Calculated properties

formula	space group	theory	result
hexagonal Ba₃Rh₂WO₉	P6₃/mmc	DFT (r2SCAN)	energy of formation -2.35 eV/atom
Ba2MgSnTe5	Cmc21	r2SCAN+rVV10	band centre from the valence band top (filled shells, Te 5s) -10.32 eV; electrons per atom (filled shells, Te 5p) 4.9; band centre from the valence band top (filled shells, Te 5p) -1.74 eV
Ca2Co6P5	I4/mmm	DFT (r2SCAN)	volume 13.3 Å³/atom
tetragonal Fe₃Pd₁₂Cu	P4/mmm	DFT (r2SCAN)	net moment 0.88 μB/atom